First-principles data

SrK₃Rb₃I₈ (space group R-3m) by r²SCAN+rVV10 shifted to the HSE06 gap => static refractive index n(0) 1.71, ε_inf 2.92, real part of the complex refractive index at 589 nm 1.75, birefringence Δn at long wavelengths 0.002, optical birefringence at 589 nm 0.003, Abbe's number 27
Na3Sc2InS6 (space group C2/m) by r²SCAN + SOC => valence-band spin-splitting energy 0.00 meV, k-linear spin-splitting coefficient of the valence band 0.00 eV Å, conduction-band spin splitting 0.00 meV, conduction band spin splitting parameter αc 0.00 eV Å
SnPdK (space group C2/m) by r²SCAN => real part of the dielectric function at 633 nm -2.6, optical dielectric constant (imaginary part, 633 nm) 13
MgZr5Ni6 (space group Immm) by r²SCAN => E_f -0.33 eV/atom
GaRh (space group P2₁3) by r²SCAN => DOS at EF 0.21 per eV per atom
Ca₄AsCl₅ (space group C2/m) by r²SCAN+rVV10 => density-of-states mass of conduction electrons 0.95 m_0, effective density of states at the conduction band edge at 300 K 2.3e+19 per cm³, energy distance from the lowest conduction band to the next 0.80 eV, hole effective mass mh* 0.89 m_0, hole DOS effective mass 2.1 m_0, effective density of states at the valence band edge at 300 K 7.7e+19 per cm³
TaTi₂ScC₄ (space group I4/mmm) by r²SCAN => real part of the dielectric function at 633 nm 5.9, optical dielectric constant (imaginary part, 633 nm) 16
Be₄BaLi₂O₆ (space group P4/ncc) by r²SCAN shifted to the HSE06 gap => photon energy at which the direct absorption coefficient reaches 1 μm⁻¹ 7.12 eV, calculated E_onset − Eg 0.22 eV, photon energy at which the direct absorption coefficient reaches 10 μm⁻¹ 8.02 eV, direct optical absorption coefficient α at λ = 589 nm 0.00 per μm, ideal solar conversion efficiency of a 0.5 micron thick PV cell without phonon-assisted absorption 0.0 %
Ba4SrAl5Sn (space group P-6m2) by r²SCAN => free-carrier plasma frequency 2.25 eV, rms electron group velocity at EF 5.62 ×10⁵ m/s, ρλ 58.6 ×10⁻¹⁶ Ω m², plasma frequency along the direction where it is lowest 1.79 eV, maximum plasma frequency 2.45 eV, figure of merit ρλ along the optimal transport axis 51.2 ×10⁻¹⁶ Ω m²
PuBiTl₂S₄ (space group P2/m) by r²SCAN+rVV10 => average QTAIM charge of Tl 0.60 e, average QTAIM charge of Bi 1.35 e, average QTAIM charge of Pu 1.81 e, average QTAIM charge of S -1.09 e
C20H24N2O6 (space group P-1) by r²SCAN+rVV10 shifted to the HSE06 gap => photon energy at which the direct absorption coefficient reaches 1 μm⁻¹ 3.65 eV, calculated E_onset − Eg 0.06 eV, photon energy at which the direct absorption coefficient reaches 10 μm⁻¹ 3.70 eV, direct optical absorption coefficient α at λ = 589 nm 0.00 per μm, ideal solar conversion efficiency of a 0.5 micron thick PV cell without phonon-assisted absorption 0.7 %
ZnY₆Se₃S₂ (space group C2/m) by HSE06 => calculated energy gap 0.00 eV
NpTlLiCl₅ (space group C2/c) by r²SCAN+rVV10 => net magnetization 0.00 Bohr magnetons per atom
CuPd₅Y₆ (space group Cmmm) by r²SCAN => DOS at EF 0.60 per eV per atom
Cr₃Co₃Te₂O₁₆ (space group Cm) by r²SCAN+U => VB1–VB2 splitting in the spin channel of the VBM 0.12 eV
C11H18Cl2N4OZn (space group P-1) by r²SCAN+rVV10 => average QTAIM charge of N -0.86 e, average QTAIM charge of H 0.16 e, average QTAIM charge of Zn 1.21 e, average QTAIM charge of C 0.17 e, average QTAIM charge of O -1.24 e, average QTAIM charge of Cl -0.69 e